We ran PBEsol on Ta6W [No. 148] and found that its compression modulus is 221 GPa.

We ran r²SCAN on Ag2HgSiSe3S(010) [No. 8] and found that its surface energy is 0.32 J/m^2.

When LaI3 [No. 63] is calculated with r2SCAN+rVV10, the compression modulus is 20 GPa.

We ran r2SCAN with independent particles and HSE06's gap, at 589 nm on Mg2ZnS3 [No. 36] (gap: HSE06, wavelength: 589, thickness: 500) and found that its real part of the refractive index at 589 nm (provided the direct gap exceeds the photon energy) is 2.13 and its optical birefringence at λ = 589 nm (provided ħω is below the direct bandgap) is 0.017.

We ran r²SCAN on Tl3Mo10O30 [C2/m] and found that its compression modulus is 51 GPa.

We ran r²SCAN on Cu7Ag(110) [No. 47] and found that its ΔE_ads of undissociated H2O at the r²SCAN level is -0.32 eV.

We ran r2SCAN+rVV10 on C6H6ON2S2 [No. 14] and found that its stabilisation energy of the self-trapped hole relative to the delocalised hole is 0.324 eV and its depth of the in-gap state of the self-trapped hole is 1.15 eV.

When Zn3BeSe4 [No. 215] is calculated with r²SCAN (remark: no self-trapped carrier was found), the stabilisation energy of the self-trapped hole relative to the delocalised hole is 0.00 eV.

When InTeS(110) [No. 14] is calculated with r2SCAN+rVV10, the CBM depth below vacuum (semi-local functional) is 4.95 eV and the IE (semilocal DFT) is 5.06 eV.

We ran HSE06 on Zn5SeS4 [I-4m2] and found that its computed energy gap is 3.05 eV.

When Bi4SeS5 [R-3m] is calculated with HSE06 with spin-orbit coupling, the computed energy gap is 0.60 eV.

We ran r2SCAN+rVV10 on Sc3AlN(110) [No. 221] and found that its work function is 2.80 eV.

When the (0001) surface of Zr10Sn7 [P-31m] is calculated with the study of adsorption in HSE06 (starting from r2SCAN's structures), the adsorption energy E_ads of H at the HSE06 level is -1.13 eV.

We ran r2SCAN+rVV10 on YCu2Te3 [No. 12] and found that its E_form is -0.69 eV/atom.

When CrCl2F(001) [No. 71] is calculated with r2SCAN+U+rVV10, the surface energy is 0.12 J/m^2.

We ran r2SCAN+rVV10 on the (11-21) surface of MgGa5 [P6/mmm] and found that its work function is 4.30 eV.